{"compound": "gaseous Sn(vinyl)⁻", "system": "triplet, anion of: vinyltin", "method": "r2SCAN-D4//ωB97X-D3(BJ)", "remark": "the singlet is spin-contaminated, so the true gap is probably about twice this", "electronic energy of the singlet state with respect to the triplet state [eV]": 0.18}
{"compound": "gaseous MoH(CO)2⁻", "system": "triplet, anion of: dicarbonylhydridomolybdenum", "method": "PBE0-D3(BJ)//ωB97X-D3(BJ)", "remark": "a ground state's spin is unsure", "electronic energy of the singlet state with respect to the triplet state [eV]": 0.06}
{"compound": "gaseous Rh(CO)⁺", "system": "triplet, cation of: carbonylrhodium", "method": "PBE0-D3(BJ)//ωB97X-D3(BJ)", "remark": "the singlet is spin-contaminated, so the true gap is probably about twice this", "electronic energy of the singlet state with respect to the triplet state [eV]": 0.27}
{"compound": "gaseous RuEt⁺", "system": "triplet, rearranged, cation of: ethylruthenium", "method": "B2GP-PLYP-D3(BJ)//ωB97X-D3(BJ)", "remark": "the singlet is spin-contaminated, so the true gap is probably about twice this", "electronic energy of the singlet state with respect to the triplet state [eV]": 0.36}
{"compound": "gaseous CoH(CO)2", "system": "name: dicarbonylhydridocobalt", "method": "r2SCAN-D4//ωB97X-D3(BJ)", "remark": "the singlet is spin-contaminated, so the true gap may differ much", "electronic energy of the singlet state with respect to the triplet state [eV]": 0.23}
{"compound": "gaseous TiBr2", "system": "name: titanium dibromide", "method": "ωB97M-V//ωB97X-D3(BJ)", "remark": "the singlet is spin-contaminated, so the true gap is probably about twice this", "electronic energy of the singlet state with respect to the triplet state [eV]": 0.36}
{"compound": "gaseous IrF(NH2)⁻", "system": "triplet, anion of: amidofluoroiridium", "method": "PBE0-D3(BJ)//ωB97X-D3(BJ)", "remark": "the singlet is spin-contaminated, so the true gap may differ much", "electronic energy of the singlet state with respect to the triplet state [eV]": 0.16}
{"compound": "gaseous TiI⁻", "system": "triplet, anion of: titanium monoiodide", "method": "ωB97M-V//ωB97X-D3(BJ)", "remark": "the singlet is spin-contaminated, so the true gap is probably about twice this", "electronic energy of the singlet state with respect to the triplet state [eV]": 0.45}
{"compound": "gaseous ReMe3", "system": "name: trimethylrhenium", "method": "B2GP-PLYP-D3(BJ)//ωB97X-D3(BJ)", "remark": "the singlet is spin-contaminated, so the true gap is probably about twice this", "electronic energy of the singlet state with respect to the triplet state [eV]": 0.40}
{"compound": "gaseous Mo(MeCp)⁺", "system": "triplet, cation of: (methylcyclopentadienyl)molybdenum", "method": "ωB97M-V//ωB97X-D3(BJ)", "remark": "the singlet is spin-contaminated, so the true gap is probably about twice this", "electronic energy of the singlet state with respect to the triplet state [eV]": 0.25}
{"compound": "gaseous TaMeCl2", "system": "name: dichloro(methyl)tantalum", "method": "r2SCAN-D4//ωB97X-D3(BJ)", "remark": "the singlet is spin-contaminated, so the true gap may differ much; a ground state's spin is unsure", "electronic energy of the singlet state with respect to the triplet state [eV]": 0.01}
{"compound": "gaseous Ta(OMe)", "system": "name: methoxotantalum", "method": "ωB97M-V//ωB97X-D3(BJ)", "remark": "the singlet is spin-contaminated, so the true gap is probably about twice this", "electronic energy of the singlet state with respect to the triplet state [eV]": 0.37}
{"compound": "gaseous Ir(MeCp)", "system": "name: (methylcyclopentadienyl)iridium", "method": "B2GP-PLYP-D3(BJ)//ωB97X-D3(BJ)", "remark": "the singlet is spin-contaminated, so the true gap is probably about twice this", "electronic energy of the singlet state with respect to the triplet state [eV]": 0.26}
{"compound": "gaseous WCpH2⁺", "system": "triplet, cation of: (cyclopentadienyl)dihydridotungsten", "method": "B2GP-PLYP-D3(BJ)//ωB97X-D3(BJ)", "remark": "the singlet is spin-contaminated, so the true gap is probably about twice this", "electronic energy of the singlet state with respect to the triplet state [eV]": 0.28}
{"compound": "gaseous NbFCl3⁻", "system": "triplet, anion of: trichlorofluoroniobium", "method": "PBE0-D3(BJ)//ωB97X-D3(BJ)", "remark": "the singlet is spin-contaminated, so the true gap is probably about twice this", "electronic energy of the singlet state with respect to the triplet state [eV]": 0.36}
{"compound": "gaseous WF3Cl2⁻", "system": "triplet, anion of: dichlorotrifluorotungsten", "method": "ωB97M-V//ωB97X-D3(BJ)", "remark": "the singlet is spin-contaminated, so the true gap is probably about twice this", "electronic energy of the singlet state with respect to the triplet state [eV]": 0.36}